Computed values

* amorphous GaZnO_x (Ga/Zn = 1/1), Ga atom (bonded to 4 O; 2.02 Å from the defect) at an O vacancy holding one H (charge +1; as H on metal; the missing O was bonded to 2 Ga and 1 Zn; nearest metals Ga at 1.6 Å, Ga at 2.0 Å, Zn at 2.5 Å, Zn at 3.1 Å and Zn at 3.3 Å): r2SCAN (remark: such values missed their lab check; a learned potential made the glass) C_Q(⁷¹Ga) 32.3 MHz, electric-field-gradient (EFG) asymmetry η 0.60
* amorphous In-Ga-Zn oxide (In:Ga:Zn = 3:2:1), Ga atom (bonded to 5 O; 3.35 Å from the defect) at an O vacancy holding two H (charge 0; as two H on metals; the missing O was bonded to 2 In, 1 Ga and 1 Zn; nearest metals Zn at 1.7 Å, Ga at 2.0 Å, In at 2.8 Å, In at 2.8 Å and In at 3.2 Å): LAK on r2SCAN geometries (remark: such values missed their lab check; a learned potential made the glass; includes a lasting rearrangement of the glass) C_Q(⁷¹Ga) 15.7 MHz
* amorphous In-Ga-Zn oxide (In:Ga:Zn = 1:4:1), Ga atom (bonded to 4 O; 2.62 Å from the defect) at an O vacancy (charge 0; the missing O was bonded to 1 In, 1 Ga and 1 Zn; nearest metals In at 2.3 Å, Zn at 2.3 Å, Ga at 2.6 Å, Ga at 2.6 Å and Zn at 3.2 Å): LAK on r2SCAN geometries (remark: such values missed their lab check; a learned potential made the glass; it may ionize in a larger cell; includes a lasting rearrangement of the glass) C_Q(⁷¹Ga) 25.6 MHz
* amorphous In-Ga-Zn oxide (In:Ga:Zn = 1:3:6), Ga atom (with a share of the trapped electrons; neighbours O at 1.87, 1.87 and 1.94 Å; nearest metal Zn at 2.53 Å; 1.7 Å from the defect) at an O vacancy holding one H (charge -1; as H on metal; the missing O was bonded to 1 Ga and 3 Zn; nearest metals Zn at 1.5 Å, Ga at 1.7 Å, Zn at 2.0 Å, Zn at 2.3 Å and Ga at 3.5 Å): LAK on r2SCAN geometries (remark: such values missed their lab check; a learned potential made the glass; metals trap two of the electrons, and in HSE06 such forms are almost never as stable as charge +1) C_Q(⁷¹Ga) 15.6 MHz, electric-field-gradient (EFG) asymmetry η 0.42
* amorphous GaZnO_x (Ga/Zn = 2/1), Ga atom (bonded to 5 O; 2.40 Å from the defect) at interstitial H (charge +1; as a hydroxyl; nearest metals Ga at 2.4 Å, Ga at 2.4 Å, Ga at 2.6 Å, Ga at 2.9 Å and Ga at 2.9 Å): LAK on r2SCAN geometries (remark: such values missed their lab check; a learned potential made the glass; includes a lasting rearrangement of the glass) C_Q(⁷¹Ga) 15.1 MHz
* amorphous GaZnO_x (Ga/Zn = 1/2), Ga atom (bonded to 4 O; 3.74 Å from the defect) at an O vacancy (charge 0; the missing O was bonded to 1 Ga and 3 Zn; nearest metals Ga at 1.4 Å, Zn at 2.0 Å, Zn at 2.4 Å, Zn at 2.5 Å and Ga at 3.4 Å): HSE06 on r2SCAN geometries (remark: such values missed their lab check; a learned potential made the glass; includes a lasting rearrangement of the glass) C_Q(⁷¹Ga) 16.5 MHz
* amorphous InGaO_x (In/Ga = 1/2), Ga atom (bonded to 5 O at 1.84 to 2.21 Å), non-defective cell, melt-quench realization 5: LAK on r2SCAN geometries (remark: such values missed their lab check; a learned potential made the glass) C_Q(⁷¹Ga) 16.9 MHz
* amorphous Ga2O3, Ga atom (bonded to 4 O at 1.83 to 1.88 Å) (the higher in coupling of 2 such), defect-free, quenched sample 6: LAK on r2SCAN geometries (remark: such values missed their lab check; a learned potential made the glass) C_Q(⁷¹Ga) 10.4 MHz
* amorphous Ga-Zn oxide (Ga:Zn = 5:1), Ga atom (bonded to 4 O; 3.85 Å from the defect) at an O vacancy (charge +2; the missing O was bonded to 2 Ga and 1 Zn; nearest metals Ga at 2.1 Å, Ga at 2.5 Å, Zn at 2.6 Å, Ga at 2.9 Å and Ga at 3.3 Å): LAK on r2SCAN geometries (remark: such values missed their lab check; a learned potential made the glass; includes a lasting rearrangement of the glass) C_Q(⁷¹Ga) 26.9 MHz
* amorphous InGaO_x (In/Ga = 1/5), Ga atom (bonded to 5 O; 3.79 Å from the defect) at an O vacancy (charge +2; the missing O was bonded to 1 In and 2 Ga; nearest metals Ga at 1.9 Å, In at 2.2 Å, Ga at 2.3 Å, Ga at 3.2 Å and Ga at 3.3 Å): LAK on r2SCAN geometries (remark: such values missed their lab check; a learned potential made the glass) C_Q(⁷¹Ga) 15.4 MHz
* amorphous InGaZnO4, Ga atom (bonded to 4 O; 3.29 Å from the defect) at an O vacancy with one H 4.2 Å away (charge -1; as H on metal; the missing O was bonded to 2 In, 1 Ga and 1 Zn; the metals nearest to the vacant site are In at 1.6 Å, In at 2.0 Å, Zn at 2.2 Å, Ga at 3.3 Å and Ga at 3.4 Å): r2SCAN (remark: such values missed their lab check; a learned potential made the glass; metals trap two of the electrons, and in HSE06 such forms are almost never as stable as charge +1) C_Q(⁷¹Ga) -11.7 MHz, electric-field-gradient (EFG) asymmetry η 0.66
* amorphous InGaO_x (In/Ga = 1/1), Ga atom (neighbours O at 1.83, 1.87, 1.87 and 2.29 Å; H at 1.73 Å; nearest metal Ga at 3.09 Å; 1.73 Å from the defect) at an O vacancy holding two H (charge +2; as one H on metal and a hydroxyl; the missing O was bonded to 3 Ga; nearest metals Ga at 1.9 Å, Ga at 2.0 Å, Ga at 2.4 Å, In at 3.3 Å and Ga at 3.3 Å): LAK on r2SCAN geometries (remark: such values missed their lab check; a learned potential made the glass) C_Q(⁷¹Ga) 9.6 MHz, electric-field-gradient (EFG) asymmetry η 0.55
* amorphous indium gallium zinc oxide with an atomic ratio of In:Ga:Zn = 1:2:1, Ga atom (bonded to 4 O at 1.85 to 1.91 Å) (the lower in coupling of 2 such), non-defective cell, melt-quench realization 5: LAK on r2SCAN geometries (remark: such values missed their lab check; a learned potential made the glass) C_Q(⁷¹Ga) 20.1 MHz
* amorphous indium gallium zinc oxide with an atomic ratio of In:Ga:Zn = 2:3:1, Ga atom (bonded to 4 O; 3.32 Å from the defect) at interstitial H (charge +1; as a hydroxyl; nearest metals Ga at 2.5 Å, Zn at 2.6 Å, Zn at 2.8 Å, In at 2.9 Å and In at 2.9 Å): HSE06 on r2SCAN geometries (remark: such values missed their lab check; a learned potential made the glass) C_Q(⁷¹Ga) -1.6 MHz
* amorphous GaZnO_x (Ga/Zn = 1/5), Ga atom (bonded to 4 O at 1.82 to 1.92 Å), non-defective cell, melt-quench realization 5: LAK on r2SCAN geometries (remark: such values missed their lab check; a learned potential made the glass) C_Q(⁷¹Ga) -21.4 MHz
* amorphous indium gallium zinc oxide with an atomic ratio of In:Ga:Zn = 1:3:2, Ga atom (bonded to 4 O; 3.68 Å from the defect) at interstitial H (charge -1; as H on metal; nearest metals Zn at 1.7 Å, Zn at 1.7 Å, Ga at 2.6 Å, Ga at 3.0 Å and Zn at 3.6 Å): HSE06 on r2SCAN geometries (remark: such values missed their lab check; a learned potential made the glass; usually not the lowest form at this charge) C_Q(⁷¹Ga) 17.0 MHz